Simulation summary

[HSE06 ΔSCF on r2SCAN+rVV10 geometries] amorphous HfO₂ with 6.7 F atoms/nm², surface Hf atom (bonded to 6 O, and to O of the adsorbate; 4.0 Å below the adsorbate-free surface's top heavy atom) beside intact adsorbed acetylacetone (enol), adsorbate coverage of 0.84 per nm² (remark: its lab check passed, but had no case like this; one small patch, and a learned potential made the glass; the surface is metastable, as it has a lower form; less sure for a transition metal in a compound): core-level Hf 4f7/2 binding-energy shift (relative to the substrate's own line) = 0.04 eV
[r2SCAN+rVV10//rev-vdW-DF2] reaction ScCp2Cl* → ScCpCl* + (Cp)* on Al/Sc-terminated Al3Sc(111) precovered with 10.3 H per nm², in-plane cell area 2.03 nm² (remark: the same calculation in rev-vdW-DF2 missed its lab check on clean surfaces' barriers; DFT didn't follow the whole path): activation barrier from the adsorbed reactant = 1.14 eV
[RPBE on r2SCAN geometries] divanadium nitride [#162], vacancy-mediated migration of Mn, occupying the V lattice site, associated with a missing V atom: magnetic moment of Mn (at the transition state) = 0.67 μB
[PBEsol on r2SCAN+rVV10 geometries] orthorhombic (Pca2_1) ZrO₂(001) ferroelectric capacitor with Ti-terminated TiN(111) electrodes at zero bias, 8 cation planes thick, rock-salt TiN strained to fit the film, abrupt single-domain model, polarization counted from cubic fluorite, with 1/2 H added for each outermost cation at its top interface, polarized away from the top interface (remark: not checked against measurements; a band edge is near the Fermi level in r2SCAN+rVV10, so carriers may spill into the film; electrons in the film probably pin an interface's barrier; a band edge is near the Fermi level in r2SCAN+rVV10, so carriers may spill into the film in the reference capacitor; electrons in the film probably pin an interface's barrier in the reference capacitor): shift of the top interface's electron barrier from the stoichiometric interface's = -0.09 eV
[rev-vdW-DF2//r2SCAN+rVV10] α-cristobalite SiO₂(101) slab with 4.9 single Si–OH groups per square nanometer of surface, reaction O-Ta(NtBu)(NEtMe)2* + H2O → O-Ta(NtBu)(NEtMe)(OH)* + HNEtMe (co-reactant's ligand exchange; following O-H* + Ta(NtBu)(NEtMe)3 → O-Ta(NtBu)(NEtMe)2* + HNEtMe; the grafted Ta is bonded to one O of the surface), in-plane supercell area of 1.63 nm² (remark: r2SCAN+rVV10 missed its lab check on barriers; a higher saddle may lie on the way; a lower path may exist; the path ends above the lowest product, and the step's own rise may be far lower; the reference surface relaxed to a lower form): overall barrier (largest rise from any state to a later one, desorption included) = 0.94 eV
[HISS] N-vacancy defect near the interface between HfO₂ and GaN(0001), 6.2-Å depth in GaN relative to interface 2, (0001̄) (N-polar) GaN face adjoining HfO₂, bonded to 4 Ga atoms (remark: one site in one model; shallow levels aren't counted): stable charge with the Fermi level at the VBM of GaN = 3 e, stable charge with the Fermi level at the CBM of GaN = -1 e
[TASK on r2SCAN+rVV10 geometries] Rh(111)/Pca2_1-Hf₀.₅Zr₀.₅O₂(111)/Rh(111) junction in short circuit, 6 cation planes thick, ordered alloy, fcc Rh strained to fit the film, abrupt single-domain model, polarization counted from cubic fluorite, with 1/2 O added and 1/2 H added for each outermost cation at its top interface, polarized toward the top interface (remark: not checked against measurements): out-of-plane electric field in the film (negative if it opposes the polarization) = 3.0 MV/cm
[DD-PBE0 on HSE06 geometries] alpha-aluminium oxide, Cu–Ga defect pair (Cuᵢ–Ga_Al), charge +2, spin 1/2, about C1 symmetry, nucleus: Cu with 6 O at 1.90 to 2.04 Å and 2 Al at 2.24 to 2.25 Å, part of the defect and with the most spin (remark: transition-metal guests' couplings missed their lab check; the orbital term is left out, and may be large): axial ⁶³Cu hyperfine coupling b (A∥ = a + 2b) = 287 MHz
[r2SCAN+rVV10] 6-cation-layer free-standing (101̄0) slab of hexagonal wurtzite AlN (P63mc), 3×2 cell, bare, 1 Y_Al per 92 Å² cell, dopants in the middle layers (remark: not checked against measurements): mean effective coordination number of Y = 4.0, mean bond length of Y = 2.171 Å, mean Bader charge of Y = 1.96 e, mean change in the bond vectors far from the dopants = 0.01 Å
[DFT-HSE06] ordered Hf₀.₅Zr₀.₅O₂ [#7], F–Al defect pair (FO–AlZr), polar orthorhombic phase, Hf and Zr in alternate (001) planes, charge +1, spin 1/2, on the O site with 2 Hf and 1 Zr at a mean 2.11 Å, about C1 symmetry, nucleus: Zr with 7 O at 2.08 to 2.26 Å, 3.6 Å from the atom with the most spin (remark: a lower, rearranged state exists; the isotropic part lacks core polarization): axial ⁹¹Zr hyperfine coupling b (A∥ = a + 2b) = -0.31 MHz
[rev-vdW-DF2//r2SCAN+rVV10] Cl/Si(111), coverage 7.8 Cl nm⁻², adsorbed on the clean 2×2 adatom/rest-atom reconstruction, removal of one surface atom as SiCl(g), surface area of 1.53 nm² per cell (remark: not checked against measurements; a rebuilt layer, which a real surface needn't reach; an upper bound): removal energy (at the easiest site found, with any ligands taken from the surface) = 4.10 eV
[HSE06 on r2SCAN+rVV10 geometries] w-ZnO:Ca with Ca at 25% of cation sites, film orientation (0001), biaxial strain +3%, one Zn₃₆Ca₁₂O₄₈ SQS, switching path: uniform, via layered hexagonal: calculated band gap (at the transition state) = 3.26 eV
[LAK on r2SCAN geometries] a-In–Ga–Zn–O with cation ratio In:Ga:Zn = 1:3:6, Ga atom (neighbours O at 1.86, 1.86, 1.87 and 1.90 Å; nearest metal Zn at 2.76 Å; 1.98 Å from the defect) at an O vacancy (charge +2; the missing O was bonded to 2 Ga and 1 Zn; nearest metals Ga at 2.0 Å, Zn at 2.5 Å, Zn at 3.1 Å, Ga at 3.2 Å and Zn at 3.4 Å) (remark: such values missed their lab check; a learned potential made the glass; includes a lasting rearrangement of the glass): quadrupole coupling C_Q of ⁷¹Ga = 28.8 MHz, field-gradient asymmetry η = 0.34
[DFT-r2SCAN] MgZn7Se8 [F-43m], Fe on Zn's site, an ordered alloy, on the 24g site with 4 Se neighbours at a mean 2.46 Å: unpaired electrons (charge +1) = 5, unpaired electrons (charge 0) = 4, local moment on the Fe atom (charge +1, in its PAW sphere) = 3.73 μB, local moment on the Fe atom (charge 0, in its PAW sphere) = 3.45 μB
[PBEsol on HSE06 geometries] bixbyite indium sesquioxide, O–Hf defect pair (Oᵢ–Hf_In), charge 0, spin 1/2, on the In site with 6 O at a mean 2.19 Å, about C1 symmetry, nucleus: In with 6 O at 2.09 to 2.22 Å, 3.8 Å from the atom with the most spin (remark: this charge is never the stable one): quadrupole coupling eQVzz/h of ¹¹⁵In = 139 MHz, net spin on the atom (in its Voronoi cell) = 0.002 electrons
[RPBE] Co hopping along the Ir/TiN coincidence interface (Ir(111) ∥ TiN(111), Ti-terminated), periodic interface cell with 16:13 surface cells, 13.9° between the lattices, TiN strain 0.8% × 0.8% (remark: the same calculation in r2SCAN missed its lab check; an idealized interface): activation energy including any defect formation (along [-101]) = 3.64 eV, activation energy including any defect formation (along [1-21]) = 3.64 eV, activation energy in the easiest direction minus the bulk's = -0.17 eV, activation energy in the easiest direction minus the bulk's, plus the segregation energy = -0.30 eV
[HSE06 on r2SCAN geometries] Ga₂O₃ in the amorphous state, O atom (bonded to 3 Ga at 1.82 to 1.95 Å) (the higher in coupling of 2 such), sample 8, generated by quenching, no defect introduced (remark: such values missed their lab check; a learned potential made the glass): quadrupole coupling C_Q of ¹⁷O = 5.73 MHz
[HISS + transition-state theory with a kT/h prefactor] near-interface indium dangling bond (backed by two arsenic atoms and one oxygen atom) in a stack of HfO₂ on indium-terminated InAs(001), 0.3 Å into the InAs from interface 1, the upper cation-terminated (001) face of InAs against HfO2, total charge 0, reaction: In• + NH3 → In-NH2 + H (remark: one path at one site in one model; the released atom ends up bonded, not free; not checked against measurements): log10 of the zero-point-corrected reverse rate per second (at 125 °C) = 1.0, log10 of the zero-point-corrected reverse rate per second (at 400 °C) = 6.1
[DFT-r2SCAN] indium gallium oxide (amorphous, 1 In per 2 Ga), O atom (bonded to 1 In and 2 Ga; 3.09 Å from the defect) at an O vacancy (charge +2; the missing O was bonded to 1 In and 2 Ga; nearest metals Ga at 2.1 Å, In at 2.1 Å, Ga at 2.2 Å, Ga at 2.6 Å and Ga at 3.4 Å) (remark: not checked against measurements; a learned potential made the glass; without the cell's charged background, about 0.2 eV higher per unit of positive charge; with the core hole its sign may differ): initial-state O 1s binding-energy shift (relative to its element's mean in the defect-free film) = 0.04 eV, initial-state O 1s binding-energy shift (relative to the same atom without the defect) = -0.05 eV
[optB88-vdW on rev-vdW-DF2 geometries] wurtzite ZnO, clean (101̄0) surface, ordered monolayer of the thiol C6H5F9S (R-SH → RS* + H*, R = 1H,1H,2H,2H-perfluorohexyl, H* on a surface anion), packing density 1.99 molecules/nm², 1 per supercell (remark: this kind of calculation missed its lab check; such changes were mostly too negative): change in work function on coating (the step in the vacuum level, with no band bending) = -0.11 eV
[DFT-HSE06] m-zirconium oxide, Si–Mg defect pair (SiZr–MgZr), charge -1, spin 1/2, about C1 symmetry, nucleus: O with 2 Zr at 2.09 to 2.15 Å, with the most spin (remark: this charge is never the stable one): isotropic ¹⁷O hyperfine coupling a = -47.4 MHz, axial ¹⁷O hyperfine coupling b (A∥ = a + 2b) = -127 MHz, quadrupole coupling eQVzz/h of ¹⁷O = -14.5 MHz, field-gradient asymmetry η = 0.25, net spin on the atom (in its Voronoi cell) = 0.857 electrons, net s spin on the atom (in its PAW sphere) = 0.012 electrons
[a collision-limit estimate on CCSD(T)//PBE0-D3(BJ)] gas-phase reaction Cu(acac)(PF3) → Cu(acac) + PF3, acac: acetylacetonato (remark: not checked against measurements): log10 of an upper bound on the high-pressure rate constant in s⁻¹ (200 °C) = 3.1, log10 of an upper bound on the high-pressure rate constant in s⁻¹ (300 °C) = 5.7, log10 of an upper bound on the high-pressure rate constant in s⁻¹ (400 °C) = 7.6
[BEEF-vdW on rev-vdW-DF2 geometries] adsorbate-free MgO(100), ordered monolayer of the carboxylic acid C11H5F17O2 (R-COOH → RCOO* + H*, R = 1H,1H,2H,2H-perfluorodecyl, H* on a surface anion), packing density 3.25 molecules/nm², 2 per supercell (remark: this kind of calculation missed its lab check; such changes were mostly too negative): change in work function on coating (the step in the vacuum level, with no band bending) = 2.52 eV
[PBE0-D3(BJ)/SMD//B3LYP-D4] GeH₂(GeH₃)-GeH₃ + H₂O₂ reaction in water (Ge–Ge bond oxidation, Ge cluster model), single-step oxidation mechanism, +1 explicit H2O, 1 M etchant (remark: this method missed its lab check): Gibbs energy of the reactant complex relative to the separated reactants (25 °C) = 27.0 kJ/mol, Gibbs energy of the transition state relative to the separated reactants (2 Ge-O bonds form, Ge-Ge breaks and O-O breaks, 25 °C) = 176.0 kJ/mol, Gibbs energy of the product complex relative to the separated reactants (25 °C) = -313.5 kJ/mol
[DFT-r2SCAN] Ir at the Cu(111)/β-Si₃N₄(0001) coincidence interface, solute coverage 1 atom per 0.50 nm², 9:1 coincidence cell, 0° rotation, Si₃N₄ strained -0.3% and -0.3% (remark: this method missed its lab check; an idealized interface, with no sites tried inside the Si3N4; the conductor would break within itself first; the fracture surfaces are metastable): Rice-Wang change in the work of separation per solute atom (negative if embrittling) (solute on the Cu fracture surface) = 0.38 eV, change in the work of separation per area (solute on the Cu fracture surface) = 0.12 J/m²
[r2SCAN+rVV10//rev-vdW-DF2] the reaction SiH2I2* → SiH2I* + I* on Ni-terminated δ-Ni2Si(100) (axes b < a < c) precovered with 22.9 Ni per nm², 1.05 nm² cell (remark: not checked against measurements; may include the slab's own magnetism; it may split as it lands; an adsorbed state may be short-lived): reaction energy (each species adsorbed separately) = -2.74 eV
[binary-encounter-Bethe (BEB) theory on G0W0 levels//ωB97X-D3(BJ)] gaseous RuClBr2, name: dibromochlororuthenium (remark: not checked against measurements): total electron-impact ionization cross section at 10 eV = 0.0263 Å², total electron-impact ionization cross section at 12 eV = 0.749 Å², total electron-impact ionization cross section at 15 eV = 3.49 Å², total electron-impact ionization cross section at 20 eV = 7.81 Å², total electron-impact ionization cross section at 30 eV = 13.0 Å², total electron-impact ionization cross section at 50 eV = 16.7 Å²
[r2SCAN+rVV10] clean Ir(111), reaction OMe* → H2C=O* + H* (ligand's decomposition on a metal; following MeOH → OMe* + H), A = 1.02 nm² per surface cell: activation barrier = 0.25 eV, reverse barrier = 0.20 eV
[DFT-HSE06] InGaZnO4 [P2/m], W on Ga's site, Ga and Zn ordered in rows, charge +1, spin 1, about Cs symmetry, nucleus: Ga with 4 O at 1.88 to 1.90 Å, 3.19 Å from the atom with the most spin: quadrupole coupling eQVzz/h of ⁶⁹Ga = -9.05 MHz, field-gradient asymmetry η = 0.63, net spin on the atom (in its Voronoi cell) = 0.017 electrons, net s spin on the atom (in its PAW sphere) = 0.012 electrons, net p spin on the atom (in its PAW sphere) = 0.005 electrons, net d spin on the atom (in its PAW sphere) = 0.001 electrons
[DFT-r2SCAN] TaN [P-62m], Sc on Ta's site, the lowest of the inequivalent sites (remark: not checked against measurements; may not be converged with the cell's size): solution energy (against bulk Sc and bulk Ta) = -2.00 eV
[transition-state theory on rev-vdW-DF2//r2SCAN+rVV10] amorphous Si₂N₂O with 1.7 × 10¹⁴ NH₂/cm², 3.4 × 10¹⁴ OH/cm² and 3.4 × 10¹⁴ NH/cm², etch step (*NH)(*O)SiF2 + HF(g) → (*O)SiF3···*NH2 (HF adding across the Si-N back bond, with a neighbouring group of the surface as the proton's relay; once the site has reacted with 1 HF), initial-state bond distances at the Si site: 1.58 and 1.60 Å to F, 1.62 Å to O, 1.68 Å to N, surface cell of 1.18 nm² (remark: r2SCAN+rVV10 missed its lab check on barriers; a higher saddle may lie on the way; its edge-sharing tetrahedra may be unusually reactive; one patch of a glass that a learned potential made; one site of one small amorphous model; the surface is metastable, as it has a lower form): log10 of the rate of crossing the barrier in s⁻¹ (from the gas at 1 Torr, per free site, 250 °C) = -0.7, log10 of the rate of crossing the barrier in s⁻¹ (from the gas at 1 Torr, per free site, 600 °C) = 0.2, log10 of the rate constant of crossing the barrier in s⁻¹ (from the adsorbed state, 25 °C) = -8.6, log10 of the rate constant of crossing the barrier in s⁻¹ (from the adsorbed state, 250 °C) = 0.3, log10 of the rate constant of crossing the barrier in s⁻¹ (from the adsorbed state, 600 °C) = 4.9
[RPBE] Mn substituting for Si at the coincidence NiSi₂–TiN interface (Si-terminated NiSi₂(111), Ti-terminated TiN(111)), solute coverage 1 atom per 0.88 nm², 7:12 coincidence cell, 10.9° rotation, TiN strained -2.8% and -2.8% (remark: not checked against measurements; an idealized interface, with no sites tried inside the TiN; the solute relaxes over 1 Å off that site): segregation energy from a substitutional site in bulk NiSi2 (negative if bound) (most stable site) = -0.11 eV